First-principles data

| formula | case | method | remark | result |
|---|---|---|---|---|
| half-monolayer (2×1) phase of O in triply coordinated sites on Mo(110) | Ge atom (in GeH3; bonded to 3 H, and to 3 Mo of the surface) of reacted GeH4 (split into GeH3 (on Mo) and H (on Mo)), coverage 0.89 per nm² | RPBE ΔSCF on r2SCAN+rVV10 geometries | its lab check passed, but had no case like this; a 3p hole stands in for the 3d one; other products may be lower | Ge 3d5/2 core-level binding energy (CLBE, Fermi-level reference, aligned to one measured peak) 29.28 eV |
| Si$_{0.5}$Ge$_{0.5}$(100) slab with one Si-bound OH and one Ge-bound H per dimer, alternating between the two sides of the row | surface Ge atom (bonded to H and 2 Ge, and to C of the adsorbate; 1.4 Å below the adsorbate-free surface's top heavy atom) beside reacted acetic acid (inserted into a surface Ge-Si bond), coverage 0.82 per nm² | HSE06 ΔSCF on r2SCAN+rVV10 geometries | one random arrangement of the alloy; a 3p hole stands in for the 3d one; other products may be lower | Ge 3d5/2 XPS binding energy referred to the vacuum level of the surface before adsorption and calibrated to a single measured peak 33.96 eV; germanium 3d5/2 core-electron binding energy shift (ΔCEBE) from the same level in the substrate 0.53 eV |
| Ir(111) slab with a p(2×2) array of O adatoms in threefold fcc positions (¼ monolayer) | Ge atom (in ClGe; bonded to Cl, and to 3 Ir of the surface) of reacted GeCl4 (split into ClGe (on Ir) and 3 × Cl (on Ir)), coverage 0.98 per nm² | r2SCAN ΔSCF on r2SCAN+rVV10 geometries | its lab check passed, but had no case like this; a 3p hole stands in for the 3d one; other products may be lower | Ge 3d5/2 core-level binding energy (CLBE, Fermi-level reference, aligned to one measured peak) 29.53 eV |
| Ge(100)-(2×1), with one H on each dimer atom | surface Ge atom (bonded to 4 Ge; 1.3 Å below the surface's top heavy atom; one of 8 alike) | HSE06 ΔSCF on r2SCAN+rVV10 geometries | a 3p hole stands in for the 3d one | Ge 3d5/2 photoelectron peak position on a vacuum-referenced binding-energy scale calibrated with one experimental line 33.71 eV; germanium 3d5/2 core-electron binding energy shift (ΔCEBE) from the same level in the substrate 0.00 eV |
| gaseous tetraethylgermane (GeEt4) | Ge atom (bonded to 4 C), isolated molecule | r2SCAN ΔSCF on r2SCAN+rVV10 geometries | a 3p hole stands in for the 3d one | Ge 3d5/2 photoelectron peak position on a vacuum-referenced binding-energy scale calibrated with one experimental line 34.90 eV; XPS chemical shift of Ge 3d5/2 vs. Ge bonded to 4 H in GeH$_4$(g) -1.95 eV; initial-state component of the Ge 3d5/2 binding energy shift with respect to Ge coordinated by 4 H atoms in gaseous GeH$_4$ -1.05 eV; Ge 3d5/2 BE shift due to final-state effects, referenced to Ge with 4 bonded H neighbors in GeH$_4$ vapor -0.90 eV |
| α-cristobalite SiO2(101) with 4.9 single silanols per nm² | Ge atom (in F3Ge; bonded to 3 F, and to O of the surface) of reacted GeF4 (split into F3GeHO (with OH from the slab, with no bond to the surface) and F (on Si)), coverage 0.61 per nm² | PBEsol ΔSCF on r2SCAN+rVV10 geometries | its lab check passed, but had no case like this; a 3p hole stands in for the 3d one; other products may be lower | Ge 3d5/2 XPS binding energy referred to the vacuum level of the surface before adsorption and calibrated to a single measured peak 39.06 eV |
| adsorbate-free Cu (111) facet | Ge atom (in Ge2H5; bonded to 3 H and Ge) of reacted Ge2H6 (split into Ge2H5 (on Cu) and H (on Cu)), coverage 1.14 per nm² | r2SCAN ΔSCF on r2SCAN+rVV10 geometries | its lab check passed, but had no case like this; a 3p hole stands in for the 3d one; other products may be lower | Ge 3d5/2 core-level binding energy (CLBE, Fermi-level reference, aligned to one measured peak) 29.68 eV |
| gaseous germanium tetrachloride (GeCl4) | Ge atom (bonded to 4 Cl), isolated molecule | HSE06 ΔSCF on r2SCAN+rVV10 geometries | a 3p hole stands in for the 3d one | Ge 3d5/2 photoelectron peak position on a vacuum-referenced binding-energy scale calibrated with one experimental line 39.52 eV; XPS chemical shift of Ge 3d5/2 vs. Ge bonded to 4 H in GeH$_4$(g) 2.67 eV |